LAK + Boltzmann transport with a constant mean free path gives LuAu3 in Pmmn (r2SCAN structure, axes a < c < b) (remark: the same calculation in r2SCAN missed its lab check; the mean Hall coefficient's sign depends on the scattering that is assumed) an ordinary Hall coefficient R_0 at 295 K in a weak field parallel to a (negative for electron-like carriers) of -0.173 ×10⁻¹⁰ m³/C, an ordinary Hall coefficient R_0 at 295 K in a weak field parallel to b (negative for electron-like carriers) of 0.210 ×10⁻¹⁰ m³/C, an initial slope dρ_H/dB of the ordinary Hall resistivity at 295 K for B ∥ c (negative if electron-like) of 2.66 ×10⁻¹⁰ m³/C and an ordinary R_H at 295 K (low-field limit, directional average, negative if electron-like) of 0.900 ×10⁻¹⁰ m³/C.

HSE06 + Boltzmann transport with a constant mean free path predicts that RuZrAs in P-62m (r2SCAN structure) (remark: the same calculation in r2SCAN missed its lab check; so anisotropic that a polycrystal's value can lie far from the mean) has an ordinary Hall coefficient R_0 at 295 K in a weak field parallel to a (negative for electron-like carriers) of 1.40 ×10⁻¹⁰ m³/C, an initial slope dρ_H/dB of the ordinary Hall resistivity at 295 K for B ∥ c (negative if electron-like) of 15.3 ×10⁻¹⁰ m³/C and an ordinary R_H at 295 K (low-field limit, directional average, negative if electron-like) of 6.03 ×10⁻¹⁰ m³/C.

PBEsol + Boltzmann transport with a constant relaxation time gives Ni4LuB in P6/mmm (r2SCAN structure) (remark: the same calculation in r2SCAN missed its lab check on Hall coefficients for a constant mean free path; a component's sign depends on the scattering that is assumed; so anisotropic that a polycrystal's value can lie far from the mean) an ordinary Hall coefficient R_0 at 295 K in a weak field parallel to a (negative for electron-like carriers) of 1.55 ×10⁻¹⁰ m³/C, an initial slope dρ_H/dB of the ordinary Hall resistivity at 295 K for B ∥ c (negative if electron-like) of 2.78 ×10⁻¹⁰ m³/C and an ordinary R_H at 295 K (low-field limit, directional average, negative if electron-like) of 1.96 ×10⁻¹⁰ m³/C.

r2SCAN + Boltzmann transport with a constant mean free path gives NiYSi3 in Cmmm (r2SCAN structure, axes a < c < b) (remark: this method missed its lab check; a component's sign depends on the scattering that is assumed; the bands' parts of the mean Hall coefficient nearly cancel, so unequal scattering could change even its sign; so anisotropic that a polycrystal's value can lie far from the mean) an ordinary Hall coefficient R_0 at 295 K in a weak field parallel to a (negative for electron-like carriers) of -0.807 ×10⁻¹⁰ m³/C, an ordinary Hall coefficient R_0 at 295 K in a weak field parallel to b (negative for electron-like carriers) of 4.88 ×10⁻¹⁰ m³/C, an initial slope dρ_H/dB of the ordinary Hall resistivity at 295 K for B ∥ c (negative if electron-like) of -4.02 ×10⁻¹⁰ m³/C and an ordinary R_H at 295 K (low-field limit, directional average, negative if electron-like) of 0.018 ×10⁻¹⁰ m³/C.

LAK + Boltzmann transport with a constant relaxation time gives Mo2N in I41/amd (r2SCAN structure) (remark: the same calculation in r2SCAN missed its lab check on Hall coefficients for a constant mean free path; the lattice has imaginary phonons at 295 K in one or more functionals) an ordinary Hall coefficient R_0 at 295 K in a weak field parallel to a (negative for electron-like carriers) of -1.00 ×10⁻¹⁰ m³/C, an initial slope dρ_H/dB of the ordinary Hall resistivity at 295 K for B ∥ c (negative if electron-like) of -1.23 ×10⁻¹⁰ m³/C and an ordinary R_H at 295 K (low-field limit, directional average, negative if electron-like) of -1.08 ×10⁻¹⁰ m³/C.

r2SCAN + Boltzmann transport with a constant mean free path gives RhGe in Pnma (r2SCAN structure, axes b < a < c) (remark: this method missed its lab check; a component's sign depends on the scattering that is assumed; so anisotropic that a polycrystal's value can lie far from the mean) an ordinary Hall coefficient R_0 at 295 K in a weak field parallel to a (negative for electron-like carriers) of 4.19 ×10⁻¹⁰ m³/C, an ordinary Hall coefficient R_0 at 295 K in a weak field parallel to b (negative for electron-like carriers) of -1.74 ×10⁻¹⁰ m³/C, an initial slope dρ_H/dB of the ordinary Hall resistivity at 295 K for B ∥ c (negative if electron-like) of 4.68 ×10⁻¹⁰ m³/C and an ordinary R_H at 295 K (low-field limit, directional average, negative if electron-like) of 2.38 ×10⁻¹⁰ m³/C.

r2SCAN + Boltzmann transport with electron-phonon scattering gives CuZrSi2 in P4/nmm (remark: this method missed its lab check on Hall coefficients for a constant mean free path) an ordinary Hall coefficient R_0 at 295 K in a weak field parallel to a (negative for electron-like carriers) of 5.25 ×10⁻¹⁰ m³/C, an initial slope dρ_H/dB of the ordinary Hall resistivity at 295 K for B ∥ c (negative if electron-like) of 0.470 ×10⁻¹⁰ m³/C, an ordinary R_H at 295 K (low-field limit, directional average, negative if electron-like) of 3.65 ×10⁻¹⁰ m³/C and a lattice-scattering-limited Hall mobility at 295 K based on averages over directions of 16 cm²/(V s).

HSE06 + Boltzmann transport with a constant relaxation time predicts that monoclinic Pt2LaGe2 in P21/c (r2SCAN structure, axes b < c < a) (remark: the same calculation in r2SCAN missed its lab check on Hall coefficients for a constant mean free path; so anisotropic that a polycrystal's value can lie far from the mean) has an ordinary R_H at 295 K (low-field limit, directional average, negative if electron-like) of 0.309 ×10⁻¹⁰ m³/C.

LAK + Boltzmann transport with a constant relaxation time predicts that ReGe2 in C2/m (r2SCAN structure, axes b < c < a) (remark: the same calculation in r2SCAN missed its lab check on Hall coefficients for a constant mean free path; a component's sign depends on the scattering that is assumed; so anisotropic that a polycrystal's value can lie far from the mean) has an ordinary R_H at 295 K (low-field limit, directional average, negative if electron-like) of 3.43 ×10⁻¹⁰ m³/C.

r2SCAN + SOC + Boltzmann transport with a constant mean free path gives Cu4Bi7S12 in C2/m (r2SCAN structure, axes b < c < a) (remark: the same calculation in r2SCAN missed its lab check; a component's sign depends on the scattering that is assumed; so anisotropic that a polycrystal's value can lie far from the mean) an ordinary R_H at 295 K (low-field limit, directional average, negative if electron-like) of -51.3 ×10⁻¹⁰ m³/C.

PBEsol + Boltzmann transport with a constant mean free path gives LuRhGe in Pnma (r2SCAN structure, axes b < a < c) (remark: the same calculation in r2SCAN missed its lab check) an ordinary Hall coefficient R_0 at 295 K in a weak field parallel to a (negative for electron-like carriers) of 3.40 ×10⁻¹⁰ m³/C, an ordinary Hall coefficient R_0 at 295 K in a weak field parallel to b (negative for electron-like carriers) of 2.06 ×10⁻¹⁰ m³/C, an initial slope dρ_H/dB of the ordinary Hall resistivity at 295 K for B ∥ c (negative if electron-like) of -4.72 ×10⁻¹⁰ m³/C and an ordinary R_H at 295 K (low-field limit, directional average, negative if electron-like) of 0.246 ×10⁻¹⁰ m³/C.

r2SCAN + SOC + Boltzmann transport with a constant relaxation time predicts that L12 GaPt3 in Pm-3m (r2SCAN structure) (remark: the same calculation in r2SCAN missed its lab check on Hall coefficients for a constant mean free path; the lattice has imaginary phonons at 295 K in one or more functionals) has a normal Hall coefficient at 295 K (low field, negative for n-type conduction) of 0.439 ×10⁻¹⁰ m³/C.

HSE06 + Boltzmann transport with a constant mean free path gives TlHg in Pm-3m (r2SCAN structure) (remark: the same calculation in r2SCAN missed its lab check) a normal Hall coefficient at 295 K (low field, negative for n-type conduction) of -2.60 ×10⁻¹⁰ m³/C.

PBEsol + Boltzmann transport with a constant relaxation time gives LaRh2P2 in P4/nmm (r2SCAN structure) (remark: the same calculation in r2SCAN missed its lab check on Hall coefficients for a constant mean free path; so anisotropic that a polycrystal's value can lie far from the mean) an ordinary Hall coefficient R_0 at 295 K in a weak field parallel to a (negative for electron-like carriers) of 4.35 ×10⁻¹⁰ m³/C, an initial slope dρ_H/dB of the ordinary Hall resistivity at 295 K for B ∥ c (negative if electron-like) of 3.67 ×10⁻¹⁰ m³/C and an ordinary R_H at 295 K (low-field limit, directional average, negative if electron-like) of 4.12 ×10⁻¹⁰ m³/C.

PBEsol + Boltzmann transport with a constant mean free path gives NiTa2S5 in Cmcm (r2SCAN structure, axes a < b < c) (remark: the same calculation in r2SCAN missed its lab check; without dispersion, so weakly bound layers or chains may lie too far apart; it has a gap, or nearly one, in some functional, so may be no metal; the mean Hall coefficient's sign depends on the scattering that is assumed; so anisotropic that a polycrystal's value can lie far from the mean; numerically unsure, as it hardly conducts in one direction) an ordinary Hall coefficient R_0 at 295 K in a weak field parallel to a (negative for electron-like carriers) of 69.5 ×10⁻¹⁰ m³/C, an ordinary Hall coefficient R_0 at 295 K in a weak field parallel to b (negative for electron-like carriers) of 67.1 ×10⁻¹⁰ m³/C, an initial slope dρ_H/dB of the ordinary Hall resistivity at 295 K for B ∥ c (negative if electron-like) of -165 ×10⁻¹⁰ m³/C and an ordinary R_H at 295 K (low-field limit, directional average, negative if electron-like) of -9.51 ×10⁻¹⁰ m³/C.

LAK + Boltzmann transport with a constant relaxation time predicts that Bi2Pd5 in C2/m (r2SCAN structure, axes b < c < a) (remark: the same calculation in r2SCAN missed its lab check on Hall coefficients for a constant mean free path) has an ordinary R_H at 295 K (low-field limit, directional average, negative if electron-like) of 0.340 ×10⁻¹⁰ m³/C.

LAK + Boltzmann transport with a constant relaxation time predicts that Pd2CaP2 in I4/mmm (r2SCAN structure) (remark: the same calculation in r2SCAN missed its lab check on Hall coefficients for a constant mean free path; the mean Hall coefficient's sign depends on the scattering that is assumed) has an ordinary Hall coefficient R_0 at 295 K in a weak field parallel to a (negative for electron-like carriers) of -0.742 ×10⁻¹⁰ m³/C, an initial slope dρ_H/dB of the ordinary Hall resistivity at 295 K for B ∥ c (negative if electron-like) of 0.662 ×10⁻¹⁰ m³/C and an ordinary R_H at 295 K (low-field limit, directional average, negative if electron-like) of -0.274 ×10⁻¹⁰ m³/C.

r2SCAN + Boltzmann transport with a constant relaxation time predicts that Sn2Au7Cs4 in R-3m (r2SCAN structure) (remark: this method missed its lab check on Hall coefficients for a constant mean free path; a component's sign depends on the scattering that is assumed) has an ordinary Hall coefficient R_0 at 295 K in a weak field parallel to a (negative for electron-like carriers) of -1.14 ×10⁻¹⁰ m³/C, an initial slope dρ_H/dB of the ordinary Hall resistivity at 295 K for B ∥ c (negative if electron-like) of -28.5 ×10⁻¹⁰ m³/C and an ordinary R_H at 295 K (low-field limit, directional average, negative if electron-like) of -10.3 ×10⁻¹⁰ m³/C.

LAK + Boltzmann transport with a constant mean free path gives PtPb in P63/mmc (r2SCAN structure) (remark: the same calculation in r2SCAN missed its lab check; the mean Hall coefficient's sign depends on the scattering that is assumed) an ordinary Hall coefficient R_0 at 295 K in a weak field parallel to a (negative for electron-like carriers) of -0.450 ×10⁻¹⁰ m³/C, an initial slope dρ_H/dB of the ordinary Hall resistivity at 295 K for B ∥ c (negative if electron-like) of -0.794 ×10⁻¹⁰ m³/C and an ordinary R_H at 295 K (low-field limit, directional average, negative if electron-like) of -0.565 ×10⁻¹⁰ m³/C.

r2SCAN + SOC + Boltzmann transport with a constant relaxation time gives Rh3W in P63/mmc (r2SCAN structure) (remark: the same calculation in r2SCAN missed its lab check on Hall coefficients for a constant mean free path) an ordinary Hall coefficient R_0 at 295 K in a weak field parallel to a (negative for electron-like carriers) of 3.67 ×10⁻¹⁰ m³/C, an initial slope dρ_H/dB of the ordinary Hall resistivity at 295 K for B ∥ c (negative if electron-like) of 8.99 ×10⁻¹⁰ m³/C and an ordinary R_H at 295 K (low-field limit, directional average, negative if electron-like) of 5.44 ×10⁻¹⁰ m³/C.

r2SCAN + SOC + Boltzmann transport with a constant mean free path gives ZrRhSn in P-62m (r2SCAN structure) (remark: the same calculation in r2SCAN missed its lab check; so anisotropic that a polycrystal's value can lie far from the mean) an ordinary Hall coefficient R_0 at 295 K in a weak field parallel to a (negative for electron-like carriers) of 15.7 ×10⁻¹⁰ m³/C, an initial slope dρ_H/dB of the ordinary Hall resistivity at 295 K for B ∥ c (negative if electron-like) of 38.6 ×10⁻¹⁰ m³/C and an ordinary R_H at 295 K (low-field limit, directional average, negative if electron-like) of 23.3 ×10⁻¹⁰ m³/C.

PBEsol + Boltzmann transport with a constant relaxation time predicts that Ag4Lu in I4/m (r2SCAN structure) (remark: the same calculation in r2SCAN missed its lab check on Hall coefficients for a constant mean free path; a component's sign depends on the scattering that is assumed) has an ordinary Hall coefficient R_0 at 295 K in a weak field parallel to a (negative for electron-like carriers) of 0.610 ×10⁻¹⁰ m³/C, an initial slope dρ_H/dB of the ordinary Hall resistivity at 295 K for B ∥ c (negative if electron-like) of -1.12 ×10⁻¹⁰ m³/C and an ordinary R_H at 295 K (low-field limit, directional average, negative if electron-like) of 0.034 ×10⁻¹⁰ m³/C.

HSE06 + Boltzmann transport with a constant mean free path gives LiYGa4 in P-6m2 (r2SCAN structure) (remark: the same calculation in r2SCAN missed its lab check; the mean Hall coefficient's sign depends on the scattering that is assumed) an ordinary Hall coefficient R_0 at 295 K in a weak field parallel to a (negative for electron-like carriers) of -44.3 ×10⁻¹⁰ m³/C, an initial slope dρ_H/dB of the ordinary Hall resistivity at 295 K for B ∥ c (negative if electron-like) of 7.91 ×10⁻¹⁰ m³/C and an ordinary R_H at 295 K (low-field limit, directional average, negative if electron-like) of -26.9 ×10⁻¹⁰ m³/C.

HSE06 + Boltzmann transport with a constant mean free path gives HgSr in Pm-3m (r2SCAN structure) (remark: the same calculation in r2SCAN missed its lab check) a normal Hall coefficient at 295 K (low field, negative for n-type conduction) of 0.577 ×10⁻¹⁰ m³/C.

HSE06 + Boltzmann transport with a constant relaxation time gives CuS2 in Pnnm (r2SCAN structure, axes c < a < b) (remark: the same calculation in r2SCAN missed its lab check on Hall coefficients for a constant mean free path) an ordinary Hall coefficient R_0 at 295 K in a weak field parallel to a (negative for electron-like carriers) of 1.76 ×10⁻¹⁰ m³/C, an ordinary Hall coefficient R_0 at 295 K in a weak field parallel to b (negative for electron-like carriers) of 1.88 ×10⁻¹⁰ m³/C, an initial slope dρ_H/dB of the ordinary Hall resistivity at 295 K for B ∥ c (negative if electron-like) of 2.95 ×10⁻¹⁰ m³/C and an ordinary R_H at 295 K (low-field limit, directional average, negative if electron-like) of 2.20 ×10⁻¹⁰ m³/C.

r2SCAN + Boltzmann transport with a constant relaxation time predicts that rock salt YSe in Fm-3m (r2SCAN structure) (remark: this method missed its lab check on Hall coefficients for a constant mean free path; the lattice has imaginary phonons at 295 K in one or more functionals) has a normal Hall coefficient at 295 K (low field, negative for n-type conduction) of -2.40 ×10⁻¹⁰ m³/C.

HSE06 + Boltzmann transport with a constant mean free path predicts that Be2Re in P63/mmc (r2SCAN structure) (remark: the same calculation in r2SCAN missed its lab check) has an ordinary Hall coefficient R_0 at 295 K in a weak field parallel to a (negative for electron-like carriers) of 0.344 ×10⁻¹⁰ m³/C, an initial slope dρ_H/dB of the ordinary Hall resistivity at 295 K for B ∥ c (negative if electron-like) of -2.55 ×10⁻¹⁰ m³/C and an ordinary R_H at 295 K (low-field limit, directional average, negative if electron-like) of -0.622 ×10⁻¹⁰ m³/C.

LAK + Boltzmann transport with a constant mean free path gives Pt2Li in Fd-3m (r2SCAN structure) (remark: the same calculation in r2SCAN missed its lab check) a normal Hall coefficient at 295 K (low field, negative for n-type conduction) of 1.70 ×10⁻¹⁰ m³/C.

PBEsol + Boltzmann transport with a constant mean free path predicts that Ru2MgSc3 in P4/mmm (r2SCAN structure) (remark: the same calculation in r2SCAN missed its lab check) has an ordinary Hall coefficient R_0 at 295 K in a weak field parallel to a (negative for electron-like carriers) of 3.63 ×10⁻¹⁰ m³/C, an initial slope dρ_H/dB of the ordinary Hall resistivity at 295 K for B ∥ c (negative if electron-like) of 0.605 ×10⁻¹⁰ m³/C and an ordinary R_H at 295 K (low-field limit, directional average, negative if electron-like) of 2.62 ×10⁻¹⁰ m³/C.

LAK + Boltzmann transport with a constant relaxation time predicts that Mg2Ba in P63/mmc (r2SCAN structure) (remark: the same calculation in r2SCAN missed its lab check on Hall coefficients for a constant mean free path; so anisotropic that a polycrystal's value can lie far from the mean) has an ordinary Hall coefficient R_0 at 295 K in a weak field parallel to a (negative for electron-like carriers) of 5.19 ×10⁻¹⁰ m³/C, an initial slope dρ_H/dB of the ordinary Hall resistivity at 295 K for B ∥ c (negative if electron-like) of 5.27 ×10⁻¹⁰ m³/C and an ordinary R_H at 295 K (low-field limit, directional average, negative if electron-like) of 5.21 ×10⁻¹⁰ m³/C.

r2SCAN + SOC + Boltzmann transport with a constant relaxation time predicts that B2 OsTi (r2SCAN structure) (remark: the same calculation in r2SCAN missed its lab check on Hall coefficients for a constant mean free path) has a normal Hall coefficient at 295 K (low field, negative for n-type conduction) of 4.06 ×10⁻¹⁰ m³/C.

PBEsol + Boltzmann transport with a constant relaxation time predicts that Ba3Ga2Al3 in P63/mmc (r2SCAN structure) (remark: the same calculation in r2SCAN missed its lab check on Hall coefficients for a constant mean free path; a component's sign depends on the scattering that is assumed) has an ordinary Hall coefficient R_0 at 295 K in a weak field parallel to a (negative for electron-like carriers) of 3.52 ×10⁻¹⁰ m³/C, an initial slope dρ_H/dB of the ordinary Hall resistivity at 295 K for B ∥ c (negative if electron-like) of -5.07 ×10⁻¹⁰ m³/C and an ordinary R_H at 295 K (low-field limit, directional average, negative if electron-like) of 0.654 ×10⁻¹⁰ m³/C.